DFT results

Crystal	Symmetry	Case	Functional	Lowest optical phonon frequency at Γ (imaginary shown as negative) [cm-1]
HfLu$_{3}$Pd$_{4}$	No. 8	uniaxial strain ε = -0.8% along [001]	PET-OMat-S (machine-learned potential)	47.80